Simulation summary

Compound	Symmetry	Case	experiment	Theory	Remark	Result
half-Heusler MgNiSb	-	-	-	GGA-PBEsol	-	density of states N(E) averaged over approximately EF ± 0.2 eV 0.472 states/eV per atom; Fermi-surface average of vF 6.857 10⁵ m/s; G_Hill 49.34 GPa; Young's modulus (Voigt–Reuss–Hill average) 125.9 GPa; single-crystal elastic constant C11 160.3 GPa; single-crystal elastic constant C12 59.95 GPa
RuW2MoC4	Pmm2	with the lattice vectors of TaW2MoC4	-	GGA-PBE	-	density of states N(E) averaged over approximately EF ± 0.2 eV 0.394 states/eV per atom
LaAu2B2	I4/mmm	on the lattice of LaCo2B2	-	GGA-PBE	-	density of states N(E) averaged over approximately EF ± 0.2 eV 0.413 states/eV per atom
Mo3Al	Immm	-	-	GGA-PBEsol	-	density of states N(E) averaged over approximately EF ± 0.2 eV 0.736 states/eV per atom; Fermi-surface average of vF 3.879 10⁵ m/s; G_Hill 104.4 GPa; Young's modulus (Voigt–Reuss–Hill average) 272.0 GPa; directionally averaged bare plasma frequency 4.838 eV; orientationally averaged ρλ figure of merit 9.910 10⁻¹⁶ Ω m²
YPt2	Fd-3m	with the lattice vectors of YIr2	-	GGA-PBE	-	density of states N(E) averaged over approximately EF ± 0.2 eV 0.521 states/eV per atom
TiTaW2	P4/mmm	-	-	r²SCAN	-	density of states N(E) averaged over approximately EF ± 0.2 eV 1.186 states/eV per atom; Fermi-surface average of vF 4.923 10⁵ m/s; G_Hill 65.14 GPa; Young's modulus (Voigt–Reuss–Hill average) 178.5 GPa; single-crystal elastic constant C11 315.8 GPa; single-crystal elastic constant C12 178.5 GPa
NiCuAl	I4mm	-	-	BLYP	-	density of states N(E) averaged over approximately EF ± 0.2 eV 0.459 states/eV per atom; Fermi-surface average of vF 6.705 10⁵ m/s
C54 TiSi2	-	-	plasma energy 4.2 eV (optical)	r²SCAN	-	density of states N(E) averaged over approximately EF ± 0.2 eV 0.339 states/eV per atom; directionally averaged bare plasma frequency 5.372 eV; orientationally averaged ρλ figure of merit 12.09 10⁻¹⁶ Ω m²
PtCu3	Pm-3m	under biaxial strain of +0.75% in the (111) plane	-	r²SCAN	-	density of states N(E) averaged over approximately EF ± 0.2 eV 0.417 states/eV per atom; Fermi-surface average of vF 5.686 10⁵ m/s; directionally averaged bare plasma frequency 6.793 eV; intraband plasma frequency ωp (E ∥ ab) 6.701 eV; ħω_p,c 6.973 eV; orientationally averaged ρλ figure of merit 8.863 10⁻¹⁶ Ω m²
L10 AuCu	P4/mmm	+1.5% biaxial strain in the (001) plane	-	GGA-PBEsol	-	density of states N(E) averaged over approximately EF ± 0.2 eV 0.311 states/eV per atom; Fermi-surface average of vF 11.18 10⁵ m/s; directionally averaged bare plasma frequency 8.647 eV; intraband plasma frequency ωp (E ∥ ab) 8.761 eV; ħω_p,c 8.415 eV; orientationally averaged ρλ figure of merit 7.726 10⁻¹⁶ Ω m²
PtGe	P6_3mc	-	-	r²SCAN	doubtful	density of states N(E) averaged over approximately EF ± 0.2 eV 0.302 states/eV per atom; Fermi-surface average of vF 6.344 10⁵ m/s
AgZnP	F-43m	-	-	LDA	-	density of states N(E) averaged over approximately EF ± 0.2 eV 0.099 states/eV per atom